Computed values

Calculations on C interstitial defect in the vicinity of the nitrided SiO2/4H-SiC{0001} polar-face interface (0.6 Å into the amorphous SiO2 from interface 2, the C face, (000-1), of 4H-SiC against nitrided SiO2, bonded to 1 N + 1 O + 1 Si at charge +2, bonded to 1 N + 1 O + 2 Si at charge -2) with r2SCAN (remark: one site in one model; one charge is only metastable; includes a wider rearrangement of the stack; the same calculation in HSE06 missed its lab check) yield a +2/0 trap level above the valence band edge of 4H-SiC of -0.60 eV and a -1/-2 trap level above the valence band edge of 4H-SiC of 3.11 eV.